DFT results

1. AsBa₄BiO (space group I4mm, #107), (101) surface plane: r2SCAN+rVV10 surface energy γ 0.6 J/m^2
2. Y2ScNi (space group Pnma): DFT-r2SCAN modulus of rigidity 20 GPa, E 55 GPa
3. cubic double perovskite CrO₆Sr₂Ta: r2SCAN+U net spin moment 0.0 μ_B/atom
4. ordered Ga₀.₈₇₅Al₀.₁₂₅MoO₄ (space group Fmm2, #42): r2SCAN+U mass density 5.89 g/cc, energy relative to the most stable decomposition products 23 meV/atom
5. O₄Sn₃ (space group P2₁/c, #14): r2SCAN+rVV10 computed minimum direct energy gap 2.37 eV
6. MoO₃Sr (space group C2/m, #12): r2SCAN+U net spin moment 0.0 μ_B/atom
7. ThSiO4 (space group I41/amd), (310) surface: DFT-r2SCAN surface energy γ 1.1 J/m^2
8. Zr7Pd16Ga8Sn (space group Fm-3m): DFT-PBEsol volume per atom 16 Å3/atom
9. SnWO4 (space group Pnna): DFT-HSE06 net spin moment 0.0 μ_B/atom
10. epsilon-Bi2O3 (space group Pccn), (110) surface, on: anion: DFT-r2SCAN E_ads(H) on an anion 0.56 eV
11. Sc2Zr (space group C2/m), (001) surface: DFT-r2SCAN surface energy γ 1.4 J/m^2
12. Ba₂NbO₄ (space group I4/mmm, #139), (001) surface plane: DFT-r2SCAN E_ad (intact N₂, r2SCAN) -0.56 eV
13. SbSc₅Te₄ (space group R3̄m, #166): r2SCAN+rVV10 computed band gap E_g 0.0 eV
14. HgSiTe₄Tl₂ (space group I4̄2m, #121), Hᵢ: the study of a defect in HSE06 (with r2SCAN+rVV10's lattice and size correction) HSE06 depth of the defect's deepest level from the nearer band edge 0.11 eV, HSE06 donor level of H_i below the conduction band minimum 0.11 eV
15. As₂EuMg₂ (space group P3̄m1, #164): DFT-r2SCAN compression modulus 53 GPa
16. Ca₃MgO₈Sn₂ (space group C2/c, #15), (110) surface plane: DFT-r2SCAN surface energy γ 1.2 J/m^2
17. M-type LuTaO4 (space group C2/c): G0W0 with the Bethe-Salpeter equation (from r2SCAN) (remark: estimated for the indirect exciton, with the direct one at 5.56 eV) computed optical band gap (G0W0-BSE) 5.42 eV
18. Pt₇Sn (space group Fm3̄m, #225): DFT-r2SCAN mass density 19.50 g/cc, energy relative to the most stable decomposition products 10 meV/atom, cohesive energy 5.56 eV atom⁻¹, total DOS at the Fermi energy 1.17 per eV per atom
19. Nb₃Ni₂ (space group I4/mmm, #139), (001) surface plane: the study of adsorption in the RPA (on RPBE's orbitals and structures) RPA energy of atop CO relative to its most stable non-atop site -0.10 eV, RPA energy of H at the top site relative to its most stable non-top site 0.32 eV
20. BaN₂Si (space group Cmce, #64): a search for surface states (r2SCAN) computed extent of occupied surface states into the band gap 0.00 eV
21. HgLa₂O₄ (space group C2/m, #12), V_O (q = 0): DFT-r2SCAN change in net spin moment caused by a single vacancy 0.00 μ_B
22. Ca5Pb2MgBr16 (space group Cm): HSEsol formation energy from the elements -1.8 eV atom⁻¹
23. ordered Ge₀.₁₂₅Si₀.₈₇₅ (space group P4̄3m, #215): DFT-HSE06 computed minimum direct energy gap 0.95 eV
24. Hf₂NZn (space group P6₃/mmc, #194), slab: large: RPBE (remark: −3.38 eV on another face) DFT (RPBE) adsorption energy for S* -2.80 eV
25. NdZr15O32 (space group P1): DFT-PBEsol mass density 5.90 g/cc, energy relative to the most stable decomposition products 34 meV/atom, total DOS at the Fermi energy 0.22 per eV per atom
26. monazite-type CrO₄Sr: the Bethe-Salpeter equation (on r2SCAN's bands) Bethe-Salpeter binding energy E_b of the first singlet exciton 2.542 eV, splitting between the lowest singlet and the lowest bright exciton 489 meV, energy difference ΔE between the first non-dark singlet state and the lowest singlet state 489 meV, total oscillator strength per unit volume of the lowest-energy bright exciton 0.14 per nm³, oscillator strength f of the lowest-energy bright exciton, maximized over light polarization 0.4 per nm³, singlet–triplet energy gap ΔE_ST 419.1 meV
27. Sc3MgRu2 (space group P4/mmm), (001) surface: DFT-PBEsol surface energy γ 0.8 J/m^2
28. BaCu₉Ge₄ (space group I4/mcm, #140): DFT-PBEsol mass density 8.24 g/cc, energy relative to the most stable decomposition products -34 meV/atom, total DOS at the Fermi energy 0.20 per eV per atom
29. Bi₂NiO₆ (space group P321, #150): r2SCAN+rVV10 (remark: with most of the surface rearranged) weighted surface energy of the Wulff shape 1.04 J/m^2, Wulff shape flatness 1, elongation of the equilibrium crystal habit 1.025, sphericity of the Wulff shape 0.95, formation energy of a 5 nm nanoparticle -0.963 eV atom⁻¹
30. β-MgPd3 (space group Pm-3m): DFT-r2SCAN volume per atom 15 Å3/atom
31. Bi₂O₂S (space group Pnnm, #58), (010) surface plane: the study of adsorption in HSE06+D4 (starting from r2SCAN's structures) (remark: at this coverage) energy change on hydrogen adsorption using the HSE06 hybrid functional with Grimme's D4 dispersion 0.73 eV
32. Fe4Ir (space group I4/m): DFT-r2SCAN highest magnetic moment on any atom 2.94 μ_B, saturation magnetisation μ_0M_s 2.25 T, magnitude of the spin polarisation of the Fermi-level density of states 18 %, energy of the lowest non-ferromagnetic order relative to the ferromagnetic state 115 meV per magnetic atom